First-principles data

PW6B95-D3(BJ)//ωB97X-D3(BJ) run on reactant complex of the gas-phase protolysis Ir(Me-amd)(CO)2 + N2H4 → Ir(NH2NH)(CO)2 + HMe-amd, singlet; HMe-amd: N,N'-dimethylacetamidine, Me-amd: N,N'-dimethylacetamidinate (remark: not checked against measurements) finished: enthalpy change from the free reactants at 298 K = -24.1 kJ/mol
DD-r2SCAN run on m-zirconium oxide, cobalt incorporated on the zirconium sublattice (CoZr), energetically preferred configuration in each charge state (remark: not checked against measurements) finished: (1−/2−) thermodynamic transition level above the valence band edge = 2.47 eV, pressure coefficient of ε(-1/-2) − E_V = 28 meV/GPa, rate of change with pressure of E_C − E_T for the (-1/-2) level = -26 meV/GPa
r2SCAN+rVV10 run on lanthanum and fluorine co-doped monoclinic HfO2 (P21/c) with cation-site and anion-site dopant fractions of 3.12% and 1.56% respectively, fully relaxed, single Hf31LaO63F SQS finished: theoretical density = 10.034 g cm⁻³, effective polar phonon frequency ω_eff = 339 cm-1
DD-PBE0 on HSE06 geometries run on beta-silicon nitride, arsenic incorporated on the nitrogen sublattice (AsN), charge -3, spin 1/2, on the N site with 3 Si at a mean 1.74 Å, about C1 symmetry, nucleus: Si with 3 N at 1.80 to 1.98 Å and 1 As at 2.28 Å, 2.28 Å from the atom with the most spin (remark: this charge is never the stable one; the isotropic part lacks core polarization) finished: ²⁹Si Fermi contact term = -156 MHz, anisotropic part b of the silicon-29 hyperfine interaction (where A∥ = a + 2b) = -13.4 MHz
r2SCAN meta-GGA run on •Si≡Si_3 centre near the interface of Si(001)/SiO2/HfO2, 0.6 Å into the Si from interface 4, the lower (001) face of Si against SiO2, total charge 0, reaction: Si• + NH3 → Si-NH2 + H (remark: one path at one site in one model; the released atom ends up bonded, not free; the bonds that change differ from those named; the products have a lower arrangement; not checked against measurements) finished: activation energy of the reverse reaction = 0.32 eV, energy difference between final and initial states, E_f − E_i = 1.02 eV
ωB97X-D3(BJ) run on gaseous ReO2F3⁺, doublet, cation of: trifluorodioxorhenium finished: lowest Hirshfeld spin population among the oxygen atoms = -0.03, maximum Hirshfeld atomic spin population for O = 0.90, lowest Hirshfeld spin population among the fluorine atoms = -0.01, maximum Hirshfeld atomic spin population for F = 0.08
PBEsol ΔSCF on r2SCAN+rVV10 geometries run on pristine NiAl(110), surface Ni atom (bonded to 6 Al and 4 Ni, and to Al of the adsorbate; 0.2 Å below the adsorbate-free surface's top heavy atom) beside intact adsorbed Al(NMe2)3, 1.08 nm⁻² coverage (remark: its lab check passed, but had no case like this) finished: Ni 2p3/2 BE (vs. E_F, one-point calibration to experiment) = 853.05 eV, Ni 2p3/2 chemical shift referenced to the substrate's own Ni 2p3/2 line = 0.17 eV
ωB97M-V//ωB97X-D3(BJ) run on gas-phase dissociative electron attachment e⁻ + GeH3Ph → GeH3 + Ph⁻ (remark: not checked against measurements) finished: minimum energy thermochemically required for the reaction at 0 K = 2.59 eV
r2SCAN on r2SCAN+rVV10 geometries run on gaseous neopentasilane (Si5H12), Si atom (bonded to 3 H and Si; one of 4 alike), isolated molecule finished: Bader charge on Si in the ground state = 1.91 e, final-state Bader charge of Si, including the core-hole charge = 0.90 e
r2SCAN+rVV10 run on supported Sn_3 cluster on bare TiN(111), Ti-terminated, no chemical reaction with the support (remark: this method missed its lab check; a much lower form may have been missed; the program warned about an electronic state; the slab's magnetism may be an artefact) finished: energy of the heaped or upright form less the flat-lying form = 5.52 eV
ωB97X-D3(BJ) run on complex formed between NbBr5 and CH3 prior to the gas-phase abstraction yielding NbBr4 and CH3Br, spin doublet finished: niobium–bromine distance for the bond that the reaction cleaves = 2.45 angstrom, Mayer bond order (MBO) of the Nb–Br bond cleaved during the reaction = 1.16, C–Br distance (bond formed in the reaction) = 3.30 angstrom, Mayer bond order of the C–Br bond formed in the reaction = 0.00
PW6B95-D3(BJ)//ωB97X-D3(BJ) run on intermediate in the gas-phase ligand-exchange reaction HfF4 + Al(C2H5)3 → Hf(C2H5)F3 + Al(C2H5)2F, singlet, with both the reactant and the product bonds (remark: not checked against measurements) finished: enthalpy change from the free reactants at 298 K = -112.0 kJ/mol